First-principles data

Calculations on Al3Ca2Rh (space group No. 166) with r2SCAN+SOC yield a density of states within about 0.4 eV of the Fermi level of 0.474 states/eV per atom.
With HSE06, we obtain for Ga substituting for Cu (site 2 of 3) in eta2-AlCu (space group C2/m) (10% Ga) a density of states within about 0.4 eV of the Fermi level of 0.196 states/eV per atom.
With MS1, we obtain for In substituting for Mg (next to 4 Mg and 12 Zn) in Mg3TiZn8 (space group P3m1) (1 in 9) a density of states within about 0.4 eV of the Fermi level of 0.464 states/eV per atom.
Calculations on Ru7Ti5 (space group No. 164) with r2SCAN yield a density of states within about 0.4 eV of the Fermi level of 1.044 states/eV per atom.
With rVV10, we obtain for TaZrS4 (space group P2/m) a density of states within about 0.4 eV of the Fermi level of 0.410 states/eV per atom.
Calculations on the Sc_Mo defect in WC-type MoN (5.56% Sc doping) with HSE12s yield a density of states within about 0.4 eV of the Fermi level of 0.431 states/eV per atom.
Calculations on the Nb_Sn^0 defect in K2NbO6Sn (space group No. 225) (40-atom supercell) with r2SCAN yield a density of states within about 0.4 eV of the Fermi level of 0.416 states/eV per atom.
Calculations on FeIr4Ru (space group No. 47) with HSE12s yield a density of states within about 0.4 eV of the Fermi level of 0.647 states/eV per atom, a spin polarisation near the Fermi level of -1.54 % and a largest spin moment on one atom of 3.756 μB.
With HSE03, we obtain for the Sc_Ni^0 defect in GaNiRu2Sc4 (space group No. 166) (32-atom supercell) a density of states within about 0.4 eV of the Fermi level of 0.448 states/eV per atom.
Calculations on the Au_Ni defect in GaLa2Ni2 (space group No. 127) (1/12 substitution) with N12 yield a density of states within about 0.4 eV of the Fermi level of 0.742 states/eV per atom.
With HSE06, we obtain for the Mn_V defect (site 3 of 3) in Al2C2V3W (space group No. 156) (1/12 substitution) (remark: doubtful: the cells may be in different spin or electronic states, so their differences needn't come from the stated change) a density of states within about 0.4 eV of the Fermi level of 0.338 states/eV per atom, a spin polarisation near the Fermi level of -5.78 % and a net spin moment of the cell of 4.317 μB.
Calculations on Ge2PdSr2 (space group No. 12) with vdW-DF3-opt2 yield a density of states within about 0.4 eV of the Fermi level of 0.535 states/eV per atom.
Calculations on the In_Zn defect (next to 2 Pt and 1 Zn) in PtY2Zn3 (space group No. 25) (1/24 substitution) with vdW-DF3-opt1 yield a density of states within about 0.4 eV of the Fermi level of 0.646 states/eV per atom.
Calculations on SnMoSe3Te (space group P3m1) with BEEF-vdW yield a density of states within about 0.4 eV of the Fermi level of 0.237 states/eV per atom.
With r2SCAN, we obtain for the Nb_Ta defect in K2O6RuTa (space group No. 225) (1/4 substitution) (remark: not the ground state; doubtful) a density of states within about 0.4 eV of the Fermi level of 0.183 states/eV per atom, a spin polarisation near the Fermi level of 42.73 %, a net spin moment of the cell of 11.26 μB and a largest spin moment on one atom of 1.823 μB.
Calculations on Nb3NiSe6 (space group No. 182) with PBEsol (remark: not the ground state) yield a density of states within about 0.4 eV of the Fermi level of 0.622 states/eV per atom, a spin polarisation near the Fermi level of -0.65 % and a largest spin moment on one atom of 0.532 μB.